compound, case, theory, remark, "Mg 2p3/2 core ionization energy (relative to the vacuum level of the surface with no adsorbate, calibrated using one experimental peak) [eV]"
clean MgO(100), "surface Mg atom (bonded to 5 O, and to Cl of the adsorbate; 0.1 Å above the adsorbate-free surface's top heavy atom; one of 4 alike) beside intact adsorbed SiCl4, 0.71 nm⁻² coverage", r2SCAN ΔSCF on r2SCAN+rVV10 geometries, "its lab check passed, but had no case like this; its calibration, in a metal, may not carry over; a bond of the surface opens", 54.02